Calculated properties

Ge (germanium), interstitial vanadium, at the measured lattice, charge +2, spin 3/2, about Td symmetry, nucleus: V with 10 Ge at 2.58 to 2.86 Å, part of the defect and with the most spin / r2SCAN on HSE06 geometries (remark: not checked against measurements) / CQ(⁵¹V) 0.00 MHz
4H-carborundum, pair made of a Sc-on-Si substitution and a vanadium-on-Si substitution, 4H polytype, charge -1, spin 1/2, on the quasi-cubic site of Si and the quasi-cubic site of Si, about C1 symmetry, nucleus: V with 4 C at 1.88 to 2.00 Å, part of the defect and with the most spin / PBEsol on HSE06 geometries (remark: not checked against measurements) / CQ(⁵¹V) -3.53 MHz
beta-Ga2O3 (C2/m), vanadium (V, which isn't a vacancy) on Ga's site, charge +1, spin 1/2, on the Ga site with 6 O at a mean 2.00 Å, about Cs symmetry, nucleus: V with 6 O at 1.87 to 2.07 Å, part of the defect and with the most spin / HSE06 (remark: not checked against measurements) / CQ(⁵¹V) -7.55 MHz / ηQ 0.11